r2SCAN meta-GGA gives Sc2ZrN3 (space group Immm) a mean atomic volume of 12 Å³ per atom.
r2SCAN meta-GGA predicts that CsRbHg2Cd4Te7 (space group Cmm2) has a magnetization M of 0.0 μ_B/atom.
r2SCAN meta-GGA gives Dy6Ga3Sn7 (space group P-6) a mean atomic volume of 25 Å³ per atom.
r2SCAN meta-GGA predicts that the (011) facet of monoclinic MgAlSiP3 (space group Cm, No. 8) has a surface energy σ of 1.0 J/m^2.
r2SCAN meta-GGA gives hexagonal MgMo2N3 (space group P63/mmc, No. 194) a mass density of 7.28 g/cm³, a ΔE vs. competing phases of 54 meV atom⁻¹, a cohesive energy (E_coh) of 5.39 eV atom⁻¹ and an electronic DOS g(E_F) of 0.20 per eV per atom.
Boltzmann equation in PET-MAD, on a structure that the potential relaxed and DFT didn't gives orthorhombic NaGaBiSb3 (space group Pnma, No. 62) (temperature: 300) an isotropic average of the lattice thermal conductivity κ_l at 300 K from MLP-based BTE calculations of 0.91 W/mK, a lattice thermal conductivity (LTC) along the highest-LTC direction, MLFF-based BTE, 300 K of 1.76 W/mK, a κ_L along the lowest-κ direction at 300 K (MLIP, BTE) of 0.48 W/mK, a lattice thermal conductivity anisotropy ratio κ_max/κ_min at 300 K (BTE, machine-learned potential) of 3.67, an average lattice thermal conductivity without isotope scattering at 300 K from the Boltzmann transport equation with a machine-learned interatomic potential of 0.92 W/mK and a MLIP-BTE average phonon linewidth normalized by frequency at 300 K of 2.91 %.
Boltzmann equation in PET-MAD, on a structure that the potential relaxed and DFT didn't gives trigonal ZnGaON (space group P3m1, No. 156) (temperature: 300, grain: 20) a mean phonon thermal conductivity κ_ph at 300 K and 20 nm grain size from the Boltzmann transport equation with a machine-learned interatomic potential of 11.06 W/mK.
r2SCAN with independent particles and HSE06's gap, at long wavelengths gives monoclinic Zn3Ge2Te5 (space group Cm, No. 8) a zero-frequency birefringence at the independent-particle level of 0.581 and an independent-particle refractive index in the long-wavelength limit of 3.52.
r2SCAN+rVV10 gives the (01-18) facet of rhombohedral PbGeTe2 (space group R3m, No. 160) (remark: may be polar) a surface energy σ of 0.4 J/m^2.
PBE0 gives orthorhombic Cd5Zn22O27 (space group Imm2, No. 44) a formation energy from the elements of -1.4 eV atom⁻¹.
r2SCAN meta-GGA predicts that monoclinic Pb4Hf3TiO12 (space group Pm, No. 6) has a G of 62 GPa and a Young's modulus of elasticity of 161 GPa.
r2SCAN+rVV10 predicts that monoclinic BiSbTe2Se2 (space group Cm, No. 8) has a bulk modulus B_0 of 26 GPa.
phonons alone in r2SCAN, at 300 K gives rhombohedral Sc2PS (space group R-3m, No. 166) (spin-orbit: if heavy) a ρ_ph(300 K) from r2SCAN with any SOC correction of 14.86 μΩ-cm and an electron mean free path λ at 300 K (r2SCAN, with any SOC correction) of 9.5 nm.
r2SCAN meta-GGA gives rhombohedral Zr8Al4C11 (space group R-3m, No. 166) (spin-orbit: if heavy) a r2SCAN resistivity of a square wire of width 8 nm at 300 K, including any spin-orbit correction of 52.1 μΩ-cm.
an index that was given by hand predicts that rhombohedral Bi2SnS4 (space group R-3m, No. 166) (gap: HSE06, wavelength: 365, period: 100, width: 30, height: 150) (remark: with an index that was given by hand) has a WGP transmittance at 365 nm of 58 %, a film n at 365 nm of 4.02 and an extinction coefficient k of the film at 365 nm of 2.49.
r2SCAN+rVV10 predicts that GeSi2As3 (space group P63/mcm) has a magnetization M of 0.0 μ_B/atom.
r2SCAN+rVV10 predicts that tetragonal Th3Sn2S3 (space group I4/mmm, No. 139) has a magnetization M of 0.0 μ_B/atom.
r2SCAN meta-GGA gives hexagonal PtNbO2 (space group P-6m2, No. 187) a smallest principal plasma frequency of 0.27 eV, a maximum plasma frequency over all directions of 5.14 eV, a plasma frequency ω_p along a of 5.14 eV, an unscreened plasma frequency along b of 5.14 eV, a plasma frequency along the c axis of 0.27 eV and a root-mean-square band velocity at E_F of 8.77 10⁵ m/s.
r2SCAN+rVV10 gives Al4As2S3 (space group P1) a formation energy from the elements of -0.9 eV atom⁻¹.
r2SCANh gives YTiTaO6 (space group P3) a mean atomic volume of 12 Å³ per atom.
derived from AMSET without the carriers' screening of phonons (r2SCAN's bands fitted to HSE06's, with spin-orbit coupling), and from the phonons' Boltzmann equation (r2SCAN+rVV10) gives orthorhombic Na2AgBi (space group Cmcm, No. 63) (temperature: 600, bands: hse06, carriers: electrons, doping: 19) a maximum n-type thermoelectric figure of merit at 600 K (κ_L scaled from 300 K) of 0.77.
r2SCAN+U predicts that the (0001) surface of Ni2Cr2Ge2O9 (space group P-3c1) (remark: may be polar) has a surface energy σ of 1.5 J/m^2.
r2SCAN meta-GGA predicts that cubic Ti6PtPb (space group Pm-3, No. 200) has a bulk modulus B_0 of 132 GPa.
r2SCAN meta-GGA predicts that the (011) surface of In3SnO6 (space group Ibca) has a surface energy σ of 0.7 J/m^2.
r2SCAN meta-GGA predicts that TiTaIrPtGe2 (space group Pmm2) has a Debye-averaged speed of sound of 2.80 km/s, a max. P-wave velocity V_P over all directions of 5.17 km/s, a lowest elastic wave velocity along any direction of 2.09 km/s, a polycrystalline acoustic impedance of 58.6 MRayl and a Cahill minimum thermal conductivity κ_min at 300 K of 0.75 W/mK.
r2SCAN meta-GGA predicts that Ti3Mn2Ni5Sb5 (space group Imm2) has a magnetization M of 0.7 μ_B/atom.
r2SCAN meta-GGA predicts that Pd3SnO8 (space group P2/m) has a formation energy from the elements of -0.8 eV atom⁻¹.
r2SCAN+rVV10 predicts that triclinic In2GaAlSiTe4 (space group P1, No. 1) has a mean atomic volume of 31 Å³ per atom.
r2SCAN meta-GGA gives cubic CsRbHfMoN4 (space group P213, No. 198) a mass density of 5.48 g/cm³, a ΔE vs. competing phases of 10 meV atom⁻¹ and a cohesive energy (E_coh) of 5.01 eV atom⁻¹.
r2SCAN+rVV10, for the best-conducting or the mean polarisation predicts that B1 terbium antimonide (remark: above a zero of ε1 at 0.57 eV that is too damped to count) has an energy of the lowest-lying plasmon mode for the most conducting or the mean polarization of 15.23 eV.
a learned potential, harmonic, on a structure that the potential relaxed and DFT didn't predicts that orthorhombic Ba2LaGaTe3Se2 (space group Ima2, No. 46) has a lowest Γ-point optical phonon frequency from a machine-learned potential (negative if imaginary) of 38 1/cm, a highest zone-centre mode wavenumber from an ML force field neglecting LO/TO splitting of 255 1/cm, a minimum phonon frequency over cell-doubling q-points with a machine-learned interatomic potential (negative values denote imaginary frequencies) of 25 1/cm, an imaginary soft-mode frequency from an ML potential (most negative value, 0 if none) of 0 1/cm, a highest phonon frequency from a machine-learned interatomic potential of 272 1/cm and a MLIP-predicted mean phonon wavenumber of 105 1/cm.
r2SCAN meta-GGA gives SrMgPtO4 (space group Pnma) a formation energy from the elements of -2.0 eV atom⁻¹.